Relaxed structures from a DFT study of Si on P's site at the Ga core of the 90° Shockley partial in GaP (F-43m)

They can include metastable forms and reference structures, such as a clean host or a free molecule. Learned potentials proposed many of the starting structures, and made any amorphous part.

The defect in the dipole's cell (Ga288P287Si, charge +3), relaxed in r2SCAN:
576
Lattice="18.8726 -18.9398 0.0166 21.1277 18.9398 -0.0294 0 0 15.4207" pbc="T T T"
Ga 23.959 -12.206 0.007
P 10.559 -9.882 0.009
P 17.275 -9.856 0.007
P 23.93 -9.855 0.007
Ga 19.505 -9.072 0.008
Ga 26.138 -9.068 0.007
P 19.537 -6.707 0.016
P 26.156 -6.717 0.012
Ga 28.371 -5.953 0.029
Ga 15.08 -5.899 0.015
Ga 21.767 -5.92 0.012
P 21.883 -3.555 0.014
P 28.434 -3.59 0.021
P 15.182 -3.525 0.033
Ga 17.465 -2.757 0.026
Ga 24.115 -2.758 0.004
P 17.768 -0.402 0.047
Ga 20.027 0.403 0.013
P 34.091 2.711 -0.007
P 20.328 2.754 0.013
P 13.836 2.901 0.025
Ga 16.032 3.627 0.025
Ga 22.575 3.555 0.003
P 29.433 5.848 0.027
P 22.682 5.914 0.003
P 16.084 5.964 0.022
Ga 18.293 6.731 0.009
Ga 24.924 6.688 0.002
Ga 31.68 6.666 -0.01
Ga 11.686 6.762 -0.002
P 11.674 9.086 0.001
P 18.301 9.081 0.007
P 24.954 9.055 -0.007
Ga 13.887 9.839 0.036
Ga 27.19 9.835 0
Ga 20.511 9.867 -0.007
P 20.464 12.227 -0.017
P 27.161 12.209 -0.023
Ga 16.054 12.956 -0.007
Ga 29.418 3.461 0.084
P 13.854 12.179 0.074
Ga 30.657 -2.889 0.224
Ga 13.355 0.617 0.274
P 31.265 -0.598 0.743
Ga 11.146 0.64 1.382
P 33.334 -0.598 1.63
P 10.596 2.903 1.835
P 16.341 -16.171 1.918
Ga 18.557 -15.371 1.918
P 18.438 -13.014 1.924
P 25.068 -13.008 1.922
Ga 13.915 -12.26 1.931
Ga 20.652 -12.225 1.925
P 13.907 -9.872 1.931
P 20.615 -9.866 1.93
P 27.224 -9.85 1.935
Ga 9.436 -9.069 1.937
Ga 16.15 -9.071 1.937
Ga 22.828 -9.075 1.933
Ga 29.441 -9.117 1.942
P 29.43 -6.79 1.944
P 9.439 -6.676 1.923
P 16.183 -6.694 1.949
P 22.854 -6.717 1.936
Ga 18.432 -5.918 1.945
Ga 25.068 -5.936 1.936
Ga 11.688 -5.831 1.895
P 4.798 -3.571 1.913
P 25.158 -3.577 1.931
P 11.71 -3.429 1.867
Ga 33.751 -2.918 1.929
Ga 7.024 -2.772 1.92
Ga 20.804 -2.756 1.939
Ga 27.373 -2.823 1.942
P 27.698 -0.466 1.871
P 6.701 -0.401 1.924
P 21.117 -0.401 1.925
Ga 4.429 0.401 1.907
Ga 23.391 0.4 1.868
Ga 37.777 0.412 1.865
P 23.691 2.749 1.919
P 4.11 2.756 1.899
Ga 32.844 3.425 1.923
Ga 25.976 3.509 1.92
Ga 6.288 3.582 1.901
Ga 19.263 3.558 1.945
Ga 12.745 3.753 1.894
P 32.797 5.826 1.91
P 19.361 5.917 1.938
P 26.052 5.881 1.923
P 12.783 6.058 1.94
Ga 21.584 6.709 1.93
Ga 8.377 6.759 1.908
Ga 15.006 6.756 1.945
P 28.329 9.038 1.928
P 21.61 9.071 1.923
Ga 17.203 9.863 1.936
Ga 23.835 9.851 1.918
P 17.155 12.212 1.93
P 23.798 12.218 1.904
Ga 19.354 13.008 1.913
Ga 26.024 13 1.903
P 19.242 15.366 1.894
Ga 21.435 16.167 1.882
P 21.147 18.532 1.859
Ga 31.627 -6.042 2.045
P 18.549 -3.55 1.956
Ga 14.056 -2.72 1.952
Ga 16.773 0.409 2.008
P 17.037 2.766 1.957
Ga 28.309 6.649 1.958
P 14.996 9.089 1.959
P 14.52 -0.377 2.053
P 30.494 2.647 2.063
P 31.585 -3.707 2.175
Ga 29.855 0.361 2.374
Si 10.422 -0.319 3.507
P 36.611 -0.412 3.732
Ga 26.589 0.378 3.75
Ga 34.308 0.387 3.699
P 19.673 -16.177 3.842
Ga 21.873 -15.378 3.84
P 21.759 -13.025 3.849
Ga 23.958 -12.23 3.848
P 12.801 -6.646 3.842
Ga 8.277 -5.901 3.849
P 8.241 -3.527 3.832
Ga 3.636 -2.787 3.836
Ga 10.507 -2.689 3.8
P 3.332 -0.423 3.804
P 24.376 -0.415 3.831
Ga 1.094 0.404 3.807
Ga 7.928 0.464 3.771
P 34.062 2.734 3.826
P 7.403 2.788 3.812
P 13.743 2.889 3.849
Ga 36.31 3.551 3.809
Ga 9.543 3.673 3.784
P 9.494 6.003 3.826
Ga 24.93 6.687 3.849
Ga 31.679 6.656 3.847
P 24.958 9.056 3.843
Ga 27.195 9.841 3.848
P 20.459 12.217 3.841
P 27.174 12.218 3.829
Ga 22.672 13.001 3.831
P 22.556 15.362 3.813
Ga 18.129 16.172 3.812
P 15.074 -13.025 3.852
Ga 17.306 -12.229 3.85
P 10.557 -9.889 3.863
P 17.276 -9.864 3.858
P 23.915 -9.882 3.858
Ga 19.506 -9.078 3.858
Ga 26.115 -9.099 3.86
Ga 12.787 -9.044 3.852
P 26.114 -6.765 3.865
P 19.539 -6.714 3.866
Ga 28.333 -6.08 3.871
Ga 15.065 -5.885 3.877
Ga 21.766 -5.923 3.863
P 28.323 -3.764 3.857
P 21.879 -3.562 3.864
P 34.844 -3.613 3.871
P 15.152 -3.506 3.897
Ga 24.107 -2.772 3.856
Ga 17.45 -2.748 3.884
P 17.786 -0.395 3.945
Ga 20.06 0.402 3.883
P 27.072 2.705 3.873
P 20.342 2.754 3.867
Ga 22.589 3.547 3.852
Ga 15.992 3.597 3.875
P 29.426 5.842 3.913
P 16.058 5.945 3.877
P 22.689 5.91 3.853
Ga 18.278 6.713 3.864
Ga 11.688 6.785 3.868
P 11.671 9.109 3.869
P 18.293 9.066 3.86
Ga 13.896 9.827 3.895
Ga 20.504 9.857 3.852
P 13.871 12.157 3.931
Ga 16.054 12.972 3.864
Ga 13.551 0.572 3.95
Ga 29.402 3.456 3.982
Ga 30.439 -2.917 4.105
P 29.869 -0.613 4.647
P 27.794 -0.608 5.516
P 6.692 -0.393 5.64
Ga 10.597 0.654 5.621
Ga 7.021 -2.76 5.737
P 33.426 -0.464 5.676
Ga 4.432 0.401 5.694
Ga 37.733 0.403 5.672
P 4.116 2.757 5.739
Ga 6.294 3.585 5.731
P 19.237 15.372 5.745
Ga 21.43 16.17 5.736
P 21.124 18.534 5.684
P 16.317 -16.177 5.767
Ga 18.541 -15.378 5.765
P 18.427 -13.019 5.779
P 25.071 -13.006 5.77
Ga 13.949 -12.22 5.782
Ga 20.644 -12.231 5.776
P 20.608 -9.872 5.787
P 13.923 -9.845 5.778
P 27.226 -9.846 5.786
Ga 9.435 -9.073 5.792
Ga 16.163 -9.063 5.786
Ga 22.821 -9.083 5.784
Ga 29.439 -9.096 5.814
P 29.43 -6.766 5.819
P 9.434 -6.681 5.779
P 16.195 -6.694 5.79
P 22.842 -6.728 5.792
Ga 25.056 -5.962 5.794
Ga 18.441 -5.918 5.793
Ga 11.68 -5.841 5.777
P 4.8 -3.573 5.761
P 18.56 -3.555 5.798
P 25.125 -3.61 5.792
P 11.691 -3.441 5.75
Ga 27.335 -2.914 5.768
Ga 20.812 -2.759 5.793
Ga 33.734 -2.827 5.784
Ga 14.011 -2.695 5.82
P 21.123 -0.406 5.805
Ga 23.365 0.41 5.778
P 17.02 2.77 5.806
P 23.675 2.758 5.787
P 10.587 2.951 5.769
Ga 25.944 3.537 5.777
Ga 32.928 3.534 5.795
Ga 19.26 3.552 5.791
Ga 12.792 3.697 5.819
P 19.359 5.915 5.791
P 26.04 5.9 5.784
P 32.848 5.899 5.772
P 12.78 6.017 5.794
Ga 14.999 6.744 5.812
Ga 21.586 6.703 5.781
Ga 28.295 6.673 5.816
Ga 8.38 6.759 5.75
P 14.993 9.079 5.821
P 21.611 9.066 5.778
P 28.323 9.052 5.784
Ga 17.202 9.849 5.789
Ga 23.838 9.846 5.771
P 17.16 12.196 5.782
P 23.8 12.214 5.759
Ga 19.352 13.011 5.766
Ga 26.026 12.996 5.753
Ga 31.637 -6.032 5.87
P 31.605 -3.694 5.95
Ga 16.648 0.425 5.854
P 30.691 2.698 5.921
P 14.281 -0.317 5.978
Ga 31.287 0.406 6.223
P 9.833 -0.397 7.548
Ga 10.422 -2.733 7.639
P 3.351 -0.413 7.63
P 24.529 -0.412 7.642
P 36.752 -0.42 7.635
Ga 1.078 0.401 7.647
Ga 7.627 0.438 7.603
Ga 26.84 0.382 7.587
Ga 34.542 0.371 7.558
P 19.668 -16.177 7.688
Ga 21.869 -15.377 7.676
P 15.079 -13.016 7.711
P 21.764 -13.02 7.698
Ga 17.308 -12.221 7.71
Ga 23.959 -12.205 7.687
P 10.559 -9.881 7.722
P 17.275 -9.855 7.716
P 23.93 -9.855 7.708
Ga 12.795 -9.058 7.709
Ga 19.505 -9.072 7.715
Ga 26.138 -9.068 7.714
P 12.821 -6.671 7.692
P 19.537 -6.707 7.724
P 26.156 -6.716 7.723
Ga 28.372 -5.953 7.739
Ga 8.264 -5.923 7.703
Ga 15.08 -5.899 7.716
Ga 21.767 -5.92 7.72
P 21.884 -3.554 7.722
P 28.434 -3.59 7.732
P 34.836 -3.638 7.699
P 8.186 -3.55 7.682
P 15.181 -3.526 7.711
Ga 3.653 -2.781 7.687
Ga 17.464 -2.758 7.723
Ga 24.115 -2.758 7.713
P 17.772 -0.403 7.741
Ga 20.03 0.404 7.712
P 27.11 2.725 7.678
P 34.091 2.711 7.703
P 7.37 2.793 7.665
P 20.329 2.756 7.723
P 13.842 2.913 7.747
Ga 16.038 3.634 7.744
Ga 22.577 3.556 7.713
Ga 36.316 3.562 7.683
Ga 9.501 3.711 7.686
P 29.433 5.848 7.739
P 22.683 5.915 7.713
P 9.473 6.026 7.687
P 16.087 5.97 7.737
Ga 18.296 6.734 7.722
Ga 24.925 6.689 7.712
Ga 31.68 6.667 7.703
Ga 11.687 6.766 7.719
P 11.674 9.089 7.717
P 18.302 9.083 7.72
P 24.955 9.056 7.704
Ga 13.888 9.84 7.75
Ga 27.191 9.837 7.71
Ga 20.513 9.868 7.706
P 20.465 12.228 7.695
P 27.163 12.211 7.688
Ga 16.054 12.957 7.705
Ga 22.679 13.01 7.685
P 22.567 15.374 7.667
Ga 18.129 16.153 7.677
Ga 29.418 3.461 7.796
P 13.854 12.18 7.786
Ga 30.657 -2.889 7.935
Ga 13.388 0.627 8.021
P 31.264 -0.598 8.455
Ga 11.171 0.666 9.111
P 33.334 -0.597 9.341
P 11.753 -3.429 9.542
P 16.342 -16.171 9.626
Ga 18.557 -15.37 9.622
P 18.438 -13.013 9.632
P 25.053 -12.981 9.619
Ga 13.917 -12.259 9.641
Ga 20.651 -12.224 9.627
P 13.908 -9.87 9.639
P 20.614 -9.865 9.639
P 27.221 -9.846 9.646
Ga 16.151 -9.069 9.645
Ga 22.828 -9.075 9.638
P 9.448 -6.66 9.63
P 22.853 -6.718 9.645
Ga 25.066 -5.935 9.645
Ga 11.7 -5.836 9.601
P 4.808 -3.568 9.627
P 25.156 -3.575 9.641
Ga 33.75 -2.918 9.639
Ga 7.042 -2.788 9.633
Ga 20.803 -2.754 9.646
Ga 14.104 -2.716 9.643
P 27.697 -0.465 9.581
P 6.646 -0.418 9.553
P 21.116 -0.4 9.631
Ga 4.355 0.406 9.578
Ga 23.391 0.401 9.576
Ga 37.778 0.412 9.571
P 4.087 2.764 9.599
P 23.693 2.751 9.629
P 10.594 2.895 9.562
Ga 32.845 3.425 9.634
Ga 25.977 3.512 9.631
Ga 6.246 3.622 9.554
Ga 12.759 3.734 9.638
P 32.799 5.826 9.621
P 19.365 5.918 9.65
P 26.054 5.885 9.634
Ga 21.587 6.711 9.642
Ga 8.371 6.764 9.613
P 28.334 9.046 9.639
P 21.613 9.073 9.635
Ga 17.201 9.86 9.648
Ga 23.839 9.855 9.629
P 17.154 12.21 9.642
P 23.804 12.221 9.617
Ga 19.352 13.007 9.625
Ga 26.03 13.003 9.615
P 19.241 15.366 9.605
Ga 21.433 16.167 9.592
P 21.15 18.533 9.558
Ga 9.439 -9.061 9.651
Ga 29.439 -9.115 9.655
P 29.429 -6.789 9.657
P 16.182 -6.691 9.654
Ga 18.432 -5.915 9.652
P 18.547 -3.547 9.659
Ga 27.371 -2.822 9.652
Ga 16.803 0.41 9.71
P 17.048 2.766 9.668
Ga 19.269 3.56 9.658
P 12.781 6.043 9.657
Ga 28.312 6.654 9.669
Ga 15.003 6.75 9.663
P 14.994 9.084 9.671
Ga 31.627 -6.042 9.757
P 14.584 -0.388 9.752
P 30.494 2.647 9.774
P 31.585 -3.707 9.886
Ga 29.854 0.361 10.085
P 11.136 -0.328 11.332
P 36.615 -0.412 11.442
Ga 34.311 0.387 11.41
Ga 21.858 -15.369 11.548
P 8.334 -3.418 11.54
Ga 3.635 -2.79 11.545
Ga 10.689 -2.682 11.513
P 3.317 -0.422 11.51
P 24.373 -0.413 11.541
Ga 1.077 0.403 11.515
Ga 26.587 0.379 11.461
Ga 7.251 0.619 11.493
P 34.065 2.734 11.537
P 7.329 2.904 11.522
Ga 36.313 3.552 11.519
Ga 9.545 3.662 11.49
P 9.473 5.994 11.536
P 27.209 12.259 11.54
Ga 22.671 12.999 11.542
P 22.555 15.362 11.523
Ga 18.128 16.172 11.523
P 19.664 -16.177 11.551
P 15.076 -13.025 11.562
P 21.751 -13.019 11.559
Ga 17.308 -12.227 11.56
Ga 23.946 -12.221 11.557
P 10.56 -9.885 11.573
P 17.277 -9.861 11.569
P 23.91 -9.876 11.568
Ga 19.507 -9.076 11.568
Ga 26.111 -9.095 11.57
Ga 12.791 -9.044 11.562
P 26.111 -6.762 11.575
P 19.537 -6.712 11.576
P 12.809 -6.646 11.552
Ga 28.331 -6.078 11.581
Ga 15.074 -5.883 11.587
Ga 21.765 -5.924 11.573
Ga 8.325 -5.842 11.559
P 28.322 -3.762 11.567
P 21.875 -3.561 11.574
P 34.843 -3.615 11.582
P 15.165 -3.506 11.608
Ga 24.104 -2.771 11.566
Ga 17.46 -2.744 11.594
Ga 13.479 0.428 11.648
Ga 20.068 0.402 11.595
P 27.072 2.706 11.584
P 13.745 2.793 11.555
P 20.349 2.756 11.578
Ga 15.973 3.565 11.586
Ga 22.594 3.552 11.563
P 29.428 5.845 11.623
P 16.053 5.921 11.587
P 22.697 5.917 11.564
Ga 18.271 6.703 11.575
Ga 24.938 6.698 11.559
Ga 31.681 6.657 11.557
Ga 11.679 6.772 11.579
P 11.664 9.098 11.58
P 18.29 9.059 11.571
P 24.973 9.073 11.553
Ga 13.89 9.82 11.605
Ga 20.502 9.854 11.562
Ga 27.214 9.868 11.559
P 13.868 12.152 11.641
P 20.459 12.215 11.551
Ga 16.051 12.969 11.575
P 17.802 -0.393 11.656
Ga 29.403 3.457 11.692
Ga 30.438 -2.917 11.815
P 29.868 -0.613 12.358
P 27.792 -0.607 13.227
Ga 10.483 0.656 13.286
Ga 7.038 -2.785 13.444
P 33.428 -0.464 13.386
P 6.614 -0.414 13.437
Ga 4.343 0.411 13.439
Ga 37.734 0.403 13.385
Ga 21.428 16.17 13.447
P 21.127 18.535 13.403
P 16.318 -16.177 13.48
Ga 18.541 -15.377 13.482
P 18.427 -13.018 13.491
P 25.055 -12.978 13.493
Ga 13.951 -12.22 13.493
Ga 20.643 -12.229 13.493
P 20.607 -9.871 13.499
P 13.925 -9.845 13.489
P 27.222 -9.842 13.494
Ga 9.438 -9.066 13.5
Ga 16.164 -9.061 13.498
Ga 22.82 -9.084 13.5
Ga 29.436 -9.095 13.523
P 29.428 -6.765 13.528
P 9.444 -6.667 13.491
P 16.195 -6.691 13.506
P 22.841 -6.729 13.504
Ga 25.054 -5.961 13.505
Ga 11.696 -5.85 13.494
Ga 18.442 -5.916 13.506
P 4.807 -3.572 13.467
P 18.558 -3.552 13.516
P 25.123 -3.609 13.502
P 11.742 -3.445 13.498
Ga 27.333 -2.913 13.478
Ga 20.81 -2.759 13.507
Ga 33.734 -2.827 13.494
P 21.122 -0.405 13.522
Ga 23.364 0.41 13.491
P 4.089 2.768 13.457
P 17.026 2.763 13.516
P 23.676 2.759 13.499
P 10.572 2.935 13.461
Ga 25.945 3.539 13.487
Ga 32.93 3.534 13.504
Ga 6.249 3.626 13.495
Ga 19.26 3.551 13.501
Ga 12.805 3.66 13.497
P 19.361 5.913 13.501
P 26.043 5.903 13.494
P 32.849 5.899 13.481
P 12.772 5.988 13.497
Ga 14.991 6.73 13.516
Ga 21.587 6.704 13.491
Ga 28.297 6.677 13.525
Ga 8.373 6.765 13.464
P 14.988 9.068 13.529
P 21.613 9.067 13.487
P 28.328 9.059 13.494
Ga 17.198 9.843 13.498
Ga 23.84 9.848 13.481
P 17.157 12.191 13.491
P 23.804 12.216 13.467
Ga 19.349 13.008 13.476
Ga 26.03 12.998 13.463
P 19.235 15.371 13.454
Ga 31.636 -6.032 13.58
Ga 14.061 -2.685 13.552
Ga 16.658 0.416 13.571
P 30.692 2.698 13.631
P 31.604 -3.694 13.66
P 14.336 -0.32 13.691
Ga 31.288 0.406 13.933
P 9.799 -0.412 15.191
P 36.752 -0.42 15.347
Ga 26.84 0.382 15.298
Ga 34.542 0.371 15.269
P 19.668 -16.178 15.406
Ga 21.868 -15.376 15.415
P 15.079 -13.016 15.422
P 21.763 -13.019 15.417
Ga 17.308 -12.222 15.423
Ga 12.795 -9.06 15.421
P 12.823 -6.674 15.413
Ga 8.263 -5.928 15.418
P 8.184 -3.555 15.398
P 34.836 -3.639 15.408
Ga 3.652 -2.782 15.399
Ga 10.421 -2.742 15.361
P 3.349 -0.413 15.391
P 24.529 -0.412 15.354
Ga 1.076 0.401 15.374
Ga 7.614 0.441 15.377
P 27.11 2.725 15.388
P 7.365 2.794 15.382
Ga 36.316 3.562 15.395
Ga 9.496 3.712 15.395
P 9.47 6.027 15.39
Ga 22.678 13.009 15.394
P 22.566 15.373 15.373
Ga 18.129 16.152 15.387
